Compound; Case; Method; Partial charge on Pb from IAO population analysis [e]; Average net charge per Cl ligand from IAO population analysis [e]
[PbCl₃]⁻ dissolved in water; trigonal pyramidal, singlet; ωB97M-V/SMD//B3LYP-D4 with no outer waters; 0.97; -0.66